Calculated properties

Crystal, Symmetry, Functional, Remark, Formation energy from the elements [eV/atom]
tetragonal RbCsAu4P2, "I-4m2, no. 119", AM05, -, -0.40
trigonal Pd2GaAl2, "P-3m1, no. 164", optB88-vdW, -, -0.68
tetragonal Er2BiN2, "I4/mmm, no. 139", SevenNet-l3i5 (machine-learned potential), -, -0.89
rhombohedral B4PAsSb2, "R3m, no. 160", hybrid DFT (HSE06), -, 0.12
Ti2Nb2CN3, Imm2, DFT (LDA), doubtful: it includes the strain energy of another functional's geometry, -1.57
tetragonal GaAl4As4Bi, "I-4m2, no. 119", PET-OMat-S (machine-learned potential), -, -0.30
CdZnSSe, R3m, DFT (r2SCAN), -, -0.83
tetragonal Hf2TaCN2, "I4mm, no. 107", MS2, doubtful: it includes the strain energy of another functional's geometry, -1.32
tetragonal IrTiCu6, "P4/mmm, no. 123", PET-MAD-S 1.6 (machine-learned potential), -, 0.04
hexagonal TiHfCAs, "P6_3mc, no. 186", DFT (r2SCAN), -, -1.07
orthorhombic ScInCaSe3, "Cmcm, no. 63", DFT-PBEsol, -, -1.28
tetragonal MgZrSb, "P4/nmm, no. 129", PET-OMAD-S (machine-learned potential), -, -0.57